DFT results

With PBE, we obtain for Hf2NbTiO8 (space group P-4m2, no. 115) a net spin moment of 0.03 Bohr magnetons per atom.
With LAK, we obtain for BiAlPAs (space group P3m1, no. 156) an atomic volume of 29.0 Å³/atom.